Compound; Symmetry; System; Method; Remark; Result
amorphous gallium zinc oxide (1:2 Ga:Zn) with one O replaced by N; -; first shell of the O site before the defect is introduced: Ga at 1.77 Å, Zn at 1.90 and 1.96 Å; HISS; "a learned potential made the glass; not checked against measurements, and a related check on crystals missed; one site in one model"; "E_CBM - E(-/+) 1.20 eV; E(-/+) - E_VBM 2.46 eV"
amorphous indium hafnium oxide (In:Hf = 5:1 in atomic ratio) with interstitial hydrogen; -; number of atoms: 155, sample index: 4; r2SCAN; "a learned potential made the glass; not checked against measurements; the RPA puts such levels lower in energy"; "E_c − E(+1/-1) between the ground-state sites of the two charge states (q = -1: hydride only) -1.07 eV; CTL (+1/-1) depth from the CBM, most stable site at each charge -0.28 eV"
oxygen vacancy (V_O) in amorphous indium gallium oxide with In:Ga = 1:1; -; number of atoms: 180, sample index: 2; DD-PBE0; "a learned potential made the glass; not checked against measurements"; CTL (+2/0) depth from the CBM, most stable site at each charge 0.17 eV
Cl on O's site in amorphous In-Ga-Zn oxide (In:Ga:Zn = 3:1:1); -; mean over sites; HSE06; "a learned potential made the glass; not checked against measurements; some sites trap no further electrons; some of its traps are shallow in r2SCAN, and may ionise in a larger cell"; E_CBM - E(-/+) -1.12 eV
amorphous gallium zinc oxide (2:1 Ga:Zn) with one O replaced by F; -; O site, d(Ga–O) = 1.83, 1.84 Å and d(Zn–O) = 2.02 Å in the defect-free cell; HSE06; "a learned potential made the glass; not checked against measurements; one site in one model"; E_CBM - E(-/+) -0.56 eV
interstitial molecular O2 in amorphous indium gallium oxide (In:Ga = 3:1); -; at the edge of a void, where it stays an S = 1 O2 molecule at net charge 0, neither O attached to a metal atom; HISS; "a learned potential made the glass; not checked against measurements, and a related check on crystals missed; one site in one model"; "E_CBM - E(2-/0) 0.77 eV; E_CBM - E(-/0) 0.93 eV; E_CBM - E(2-/-) 0.60 eV"
hydrogen interstitial defect in amorphous In-Si-Zn oxide of metal composition In:Si:Zn = 3:1:2; -; number of atoms: 145, sample index: 6; DD-PBE0; "a learned potential made the glass; not checked against measurements"; "E_c − E(+1/-1) between the ground-state sites of the two charge states (q = -1: hydride only) -0.26 eV; CTL (+1/-1) depth from the CBM, most stable site at each charge 0.12 eV"
oxygen vacancy (V_O) in amorphous indium gallium zinc oxide with In:Ga:Zn = 2:1:2; -; number of atoms: 161, sample index: 1; r2SCAN; "a learned potential made the glass; not checked against measurements; the RPA puts such levels lower in energy"; CTL (+2/0) depth from the CBM, most stable site at each charge -0.82 eV
ferroelectric LiNbO3; -; H_O center; HSE06; "the host's gap is unsure; this method missed its lab check"; donor ionization energy (0/+) 0.75 eV
hydrogen interstitial defect in amorphous In-W-Zn oxide of metal composition In:W:Zn = 3:1:2; -; sample-averaged value; HISS; "a learned potential made the glass; not checked against measurements; single trapped electrons weren't searched, and may be lower in hybrids"; "E_c − E(+1/-1) between the ground-state sites of the two charge states (q = -1: hydride only) 0.00 eV; CTL (+1/-1) depth from the CBM, most stable site at each charge 0.40 eV"
self-trapped holes (a peroxide at charge +2) in amorphous In-Zn oxide (In:Zn = 5:1); -; on atoms near (within a few Å of) an O site of the highest valence state, which started with In bonds of 2.16, 2.16, 2.25 and 2.49 Å; HSE06; "a learned potential made the glass; not checked against measurements, and a related check on crystals missed; a single hole may be bound too weakly; one site in one model"; "E_CBM - E(+/2+) 0.84 eV; donor ionization energy (0/+) 1.35 eV; E(+/2+) - E_VBM 1.19 eV; E(0/+) - E_VBM 0.68 eV"
O vacancy holding two H in amorphous Ga-Zn oxide (Ga:Zn = 1:5); -; site-averaged; r2SCAN; "a learned potential made the glass; not checked against measurements; the RPA puts such levels lower in energy"; "E_CBM - E(0/2+) -0.21 eV; thermodynamic transition level ε(+2/0) measured downwards from the CBM, after any downhill hop in each charge state -0.19 eV"
an interstitial O2 molecule in amorphous In-Ga oxide (In:Ga = 1:5); -; at a site beside a void where it rests at charge 0 as a triplet O2 molecule, with O bonded to In at 2.55 Å, and O bonded to no metal; HSE06; "a learned potential made the glass; not checked against measurements, and a related check on crystals missed; one site in one model; includes a lasting rearrangement of the glass"; "E_CBM - E(2-/0) 0.95 eV; E_CBM - E(-/0) 1.17 eV"
amorphous gallium zinc oxide (Ga:Zn = 5:1 in atomic ratio) with interstitial oxygen; -; peroxide site (stable at charge 0), O(1) coordinated by Ga 1.89 Å, O(2) by Ga 1.93 Å and Ga 1.96 Å; HSE06 (relaxed in HSE06); "a learned potential made the glass; not checked against measurements, and a related check on crystals missed; the RPA puts such levels lower in energy; one site in one model"; E_CBM - E(2-/0) 1.48 eV
Y_Mo in free-standing monolayer 2H-MoSe2; -; -; r2SCAN+rVV10; such values missed their lab check; E_CBM - E(2-/-) -0.01 eV
rutile GeO2; -; Si_O center; HSE06; the host's gap may be too narrow; E_CBM - E(2+/4+) 1.17 eV
interstitial H in amorphous Ga2O3; -; mean over sites; DD-PBE0; "a learned potential made the glass; not checked against measurements"; thermodynamic transition level (+1/-1) below E_C (only the hydride considered at q = -1) 0.37 eV
2H-MoS2; P63/mmc; Ru on Mo's site; HSE06; "less sure for a partly filled d or f shell; a lower state may be missing"; E_CBM - E(-/0) 0.15 eV
oxygen vacancy (V_O) in amorphous tin zinc oxide with Sn:Zn = 2:1; -; average of 3 sites, O surrounded by 2 Sn + 1 Zn; HSE06; "a learned potential made the glass; not checked against measurements; the RPA puts such levels lower in energy; some of its traps are shallow in r2SCAN, and may ionise in a larger cell"; "E_CBM - E(0/2+) -0.64 eV; thermodynamic transition level ε(+2/0) measured downwards from the CBM, after any downhill hop in each charge state -0.81 eV"
a-InGaZnO (In:Ga:Zn = 1:2:1) with one O atom replaced by N; -; O site, d(Ga–O) = 1.82, 1.87 Å and d(In–O) = 2.08 Å in the defect-free cell; HISS; "a learned potential made the glass; not checked against measurements, and a related check on crystals missed; a single hole may be bound too weakly; one site in one model; includes a lasting rearrangement of the glass"; "donor ionization energy (0/+) 1.82 eV; E(0/+) - E_VBM 1.87 eV"
interstitial O in a-InGaZnO4 cooled at a rate of 270 K ps⁻¹; -; site that relaxes to a peroxide ion in charge state 0, with one O bonded to two Ga at 1.98 and 2.12 Å and the second O to two In at 2.09 and 2.22 Å; HISS; "a learned potential made the glass; not checked against measurements, and a related check on crystals missed; a single hole may be bound too weakly; one site in one model; includes a lasting rearrangement of the glass; a lower form of another sort isn't counted"; "E_CBM - E(2-/-) 2.35 eV; E(2-/-) - E_VBM 0.84 eV"
hexagonal La2O3; P-3m1; Gd on La's site; HSE06; "r2SCAN misplaces the host's 4f levels; the host's gap may be too narrow; the carriers may be the host's own"; E_CBM - E(-/0) 0.27 eV
amorphous tin zinc oxide (Sn:Zn = 1:2 in atomic ratio) with interstitial hydrogen; -; number of atoms: 154, sample index: 5; DD-PBE0; "a learned potential made the glass; not checked against measurements"; "E_c − E(+1/-1) between the ground-state sites of the two charge states (q = -1: hydride only) -0.38 eV; CTL (+1/-1) depth from the CBM, most stable site at each charge 0.29 eV"
a-InGaZnO (In:Ga:Zn = 1:1:4) with one O atom replaced by Cl; -; O site, d(Zn–O) = 1.91, 1.92 Å and d(In–O) = 2.08 Å in the defect-free cell; HSE06 (relaxed in HSE06); "a learned potential made the glass; not checked against measurements; one site in one model; one of its charges may have a lower form; includes a lasting rearrangement of the glass"; E_CBM - E(-/+) -0.78 eV
oxygen vacancy (V_O) in amorphous indium zinc oxide with In:Zn = 1:3; -; site-averaged; DD-PBE0; "a learned potential made the glass; not checked against measurements; leaves out sites that trap nothing, so probably too deep for the whole film; some of its traps are shallow in r2SCAN, and may ionise in a larger cell"; "E_CBM - E(0/2+) -0.03 eV; thermodynamic transition level ε(+2/0) measured downwards from the CBM, after any downhill hop in each charge state -0.14 eV"